Calculated properties

aluminum nitride (AlN), Ru$_\text{Al}$, M$_{tot}$ = 1 μ_B at q = +2, M$_{tot}$ = 0 μ_B at q = +1
functional: HISS
mass-weighted displacement ΔQ between the charge states (+2/+1): 0.96 amu^½ Å
largest displacement of an atom between the charge states (+2/+1): 0.07 Å

SiI$_{2}$CH$_{3}$* → SiICH$_{3}$* + I* on the Si-terminated TaSi$_{2}$(10-12) surface
functional: rev-vdW-DF2
Si-I distance in the transition state (breaking bond): 3.25 Å
magnitude of the transition state's imaginary frequency (rigid slab): 80 cm-1
net Bader charge on the adsorbate in the transition state: -0.44 e
zero-point correction to the forward barrier: -0.01 eV

a-InGaO (In:Ga = 1:1), In atom (bonded to 6 O at 2.05 to 2.25 Å), pristine, quenched model 1
functional: r2SCAN with semicore states
remark: such values missed their lab check, which had only other elements; a learned potential made the glass
quadrupole coupling C_Q of ¹¹⁵In: -264 MHz

clean MgO(100), recoil ejection of O from the surface, O recoil perpendicular to and away from the surface, outermost site, 5 O–Mg surface bonds, cell area 1.41 nm², 0 K
functional: r²SCAN
remark: not checked against measurements
frozen-atom removal energy (to take neutral O far away with every atom frozen): 9.51 eV